DFT results

Calculations on the band of the antisymmetric N-H stretch of hydrogen-bonded NH2 bonded to Si (one mode per cell) at the reacting site after the step Mo(CO)6 → Mo(CO)5* + CO on β-Si3N4(0001) with 6.0 NH2 and 6.0 NH per nm² (1.5 nm² cell) with r2SCAN+rVV10 (remark: such values missed their lab check in r2SCAN+rVV10; the product may have lower forms; rough for a hydrogen-bonded group) yield an anharmonic wavenumber estimated from a Morse potential of 3455 cm⁻¹.
With r2SCAN+rVV10, we obtain for the band of the O-H stretch of weakly hydrogen-bonded OH bonded to Si (one mode per cell) at the reacting site before the step O-H* + Hf(MeCp)2Me(OMe) → O-Hf(MeCp)2(OMe)* + CH4 on α-cristobalite SiO2(101) surface with 4.9 single silanol groups per nm² (1.6 nm² cell) (remark: such values missed their lab check in r2SCAN+rVV10; rough for a hydrogen-bonded group) an anharmonic wavenumber estimated from a Morse potential of 3500 cm⁻¹.